Computed values

MgZn3W4O16 (C2) was studied in HSE, where its energy of mixing from ZnWO4 and MgWO4 in the P2/c structure equals -0.202 meV/atom.
the YRh2Zn2(100) surface (P4/mbm) (d_slab = 7.2 Å) was studied in r²SCAN, where its surface energy equals 1.77 J/m².